HSE06 on r2SCAN geometries predicts that Mg interstitial at the perfect screw (0°) dislocation in BN [F-43m] (Burgers vector 1/2⟨110⟩, line along ⟨110⟩, lowest core structure found, one defect per 10.2 Å of line) (remark: not checked against measurements) has an equilibrium charge state q at the dislocation core for E_F = E_VBM + E_g/2 of 0.00 e, a ground-state charge of the defect in bulk material away from the dislocation, E_F at the middle of the band gap of 2 e, a +1/0 charge-state transition energy at the dislocation core, referenced to the bulk valence band edge of 2.37 eV, a 0/-1 charge-state transition energy at the dislocation core, referenced to the bulk valence band edge of 3.77 eV, a -1/-2 charge-state transition energy at the dislocation core, referenced to the bulk valence band edge of 3.79 eV and a charge transition level ε(+2/0) in the bulk, relative to the VBM of 2.90 eV.

HSE06 on r2SCAN geometries gives B on Si's site at the Si core of the 30° Shockley partial in SiC [F-43m] (Burgers vector 1/6⟨112⟩, line along ⟨110⟩, glide plane (111), core structure: glide set, with its core atoms paired along the line, one defect per 12.3 Å of line) (remark: not checked against measurements) an equilibrium charge state q at the dislocation core for E_F = E_VBM + E_g/2 of 1 e, a ground-state charge of the defect in bulk material away from the dislocation, E_F at the middle of the band gap of -1 e, a +1/0 charge-state transition energy at the dislocation core, referenced to the bulk valence band edge of 1.88 eV, a 0/-1 charge-state transition energy at the dislocation core, referenced to the bulk valence band edge of 1.89 eV and a charge transition level ε(0/-1) in the bulk, relative to the VBM of 0.39 eV.

HSE06 on r2SCAN geometries gives substitutional Te on the Si site at a perfect 60° dislocation in Si [Fd-3m] (Burgers vector 1/2⟨110⟩, line along ⟨110⟩, glide plane (111), core structure: glide set, with a 5/7 ring and its core atoms paired along the line, one defect per 15.4 Å of line) (remark: not checked against measurements) an equilibrium charge state q at the dislocation core for E_F = E_VBM + E_g/2 of 1 e, a ground-state charge of the defect in bulk material away from the dislocation, E_F at the middle of the band gap of 2 e, a charge transition level ε(+2/+1) in the bulk, relative to the VBM of 0.76 eV and a charge transition level ε(+1/0) in the bulk, relative to the VBM of 1.02 eV.

DD-PBE0 on r2SCAN geometries predicts that a single W impurity atom in a borosilicate glass of composition four B to 15 Si (Fermi level at mid-gap) (remark: not checked against measurements; the glass is a bond-switching model; no lower charge was tried) has a thermodynamically stable charge state of 2 e.

HSE06 on r2SCAN geometries predicts that interstitial Ir in amorphous Sc2O3 (Fermi level at mid-gap) (remark: not checked against measurements; a learned potential made the glass) has a thermodynamically stable charge state of 1 e.

HSE06 on r2SCAN geometries gives an extra Ag atom in amorphous Zn2SiO4 (Fermi level at mid-gap) (remark: not checked against measurements; a learned potential made the glass) a thermodynamically stable charge state of 1 e.

HSE06 on r2SCAN geometries gives Ni interstitial at the In-core 90° Shockley partial dislocation in InP [F-43m] (Burgers vector 1/6⟨112⟩, line along ⟨110⟩, glide plane (111), core structure: glide set, with the double-period reconstruction, one defect per 16.7 Å of line) (remark: not checked against measurements) a most stable charge state at the dislocation core with the Fermi level 64% of the way up the gap of 1 e, an equilibrium charge state q in the bulk for E_F = E_VBM + 64% of E_g of 1 e and a charge transition level ε(+1/0) in the bulk, relative to the VBM of 1.09 eV.

r2SCAN+rVV10 on r2SCAN geometries predicts that an interstitial Au in organosilicate glass (SiCOH) with CH2 making up a quarter of the inter-silicon bridges (Fermi level at mid-gap) (remark: not checked against measurements; the glass is a bond-switching model; no lower charge was tried) has a thermodynamically stable charge state of -1 e.

HSE06 on r2SCAN geometries predicts that B on Ga's site at the As core of the perfect 60° dislocation in GaAs [F-43m] (Burgers vector 1/2⟨110⟩, line along ⟨110⟩, glide plane (111), core structure: glide set, with a 5/7 ring and a single period, one defect per 16.0 Å of line) (remark: not checked against measurements) has an equilibrium charge state q at the dislocation core for E_F = E_VBM + E_g/2 of 0.00 e and a ground-state charge of the defect in bulk material away from the dislocation, E_F at the middle of the band gap of 0.00 e.

HSE06 on r2SCAN geometries gives an extra Co atom in amorphous La2O3 (Fermi level at mid-gap) (remark: not checked against measurements; a learned potential made the glass) a thermodynamically stable charge state of 2 e.

HSE06 on r2SCAN geometries predicts that O_Sb substitutional defect at a 90° Shockley partial with Sb core in AlSb [F-43m] (Burgers vector 1/6⟨112⟩, line along ⟨110⟩, glide plane (111), core structure: glide set, with the double-period reconstruction, one defect per 17.5 Å of line) (remark: not checked against measurements) has an equilibrium charge state q at the dislocation core for E_F = E_VBM + E_g/2 of -1 e, a ground-state charge of the defect in bulk material away from the dislocation, E_F at the middle of the band gap of -1 e and a charge transition level ε(+1/-1) in the bulk, relative to the VBM of 0.74 eV.

r2SCAN+rVV10 on r2SCAN geometries predicts that interstitial K in amorphous Sc2O3 (Fermi level at mid-gap) (remark: not checked against measurements; a learned potential made the glass) has a thermodynamically stable charge state of 1 e.

HSE06 on r2SCAN geometries gives interstitial Na in amorphous HfO2 (Fermi level at mid-gap) (remark: not checked against measurements; a learned potential made the glass) a thermodynamically stable charge state of 1 e.

HSE06 on r2SCAN geometries gives interstitial Ni in amorphous WO3 (Fermi level at mid-gap) (remark: not checked against measurements; a learned potential made the glass) a thermodynamically stable charge state of 2 e.

HSE06 on r2SCAN geometries gives an extra Ir atom in amorphous SiO2 with one OH group to six Si (Fermi level at mid-gap) (remark: not checked against measurements; the glass is a bond-switching model) a thermodynamically stable charge state of 0.00 e.

HSE06 on r2SCAN geometries predicts that interstitial W in amorphous Si2N2O (Fermi level at mid-gap) (remark: not checked against measurements; a learned potential made the glass; no lower charge was tried; the guest binds to a flaw of the glass in some cells) has a thermodynamically stable charge state of 0.00 e.

HSE06 on r2SCAN geometries predicts that Mg_Ga substitutional defect at a 90° Shockley partial with Sb core in GaSb [F-43m] (Burgers vector 1/6⟨112⟩, line along ⟨110⟩, glide plane (111), core structure: glide set, with the double-period reconstruction, one defect per 17.3 Å of line) (remark: not checked against measurements; an electronic state is unsure) has an equilibrium charge state q at the dislocation core for E_F = E_VBM + E_g/2 of -1 e and a ground-state charge of the defect in bulk material away from the dislocation, E_F at the middle of the band gap of -1 e.

HSE06 on r2SCAN geometries predicts that an interstitial La atom in Si-rich hydrogenated amorphous silicon nitride (a-SiN:H) containing 13 at.% H (Fermi level at mid-gap) (remark: not checked against measurements; the glass is a bond-switching model) has a thermodynamically stable charge state of 1 e.

DD-PBE0 on r2SCAN geometries predicts that interstitial Ca in amorphous Ta3N5 (Fermi level at mid-gap) (remark: not checked against measurements; a learned potential made the glass) has a thermodynamically stable charge state of 2 e.

HSE06 on r2SCAN geometries predicts that Se_Ge at the 30° Shockley partial in Ge [Fd-3m] (Burgers vector 1/6⟨112⟩, line along ⟨110⟩, glide plane (111), core structure: glide set, with its core atoms paired along the line, one defect per 16.1 Å of line) (remark: not checked against measurements; an electronic state is unsure) has an equilibrium charge state q at the dislocation core for E_F = E_VBM + E_g/2 of 0.00 e, a ground-state charge of the defect in bulk material away from the dislocation, E_F at the middle of the band gap of 1 e, a charge transition level ε(+2/+1) in the bulk, relative to the VBM of 0.35 eV and a charge transition level ε(+1/0) in the bulk, relative to the VBM of 0.64 eV.

r²SCAN gives interstitial Ga in amorphous WO3 (Fermi level at mid-gap) (remark: not checked against measurements; a learned potential made the glass) a thermodynamically stable charge state of 3 e.

DD-PBE0 on r2SCAN geometries gives an extra Nb atom in hydrogenated amorphous silicon nitride (SiN:H) with 20% H (Fermi level at mid-gap) (remark: not checked against measurements; the glass is a bond-switching model; no lower charge was tried) a thermodynamically stable charge state of 1 e.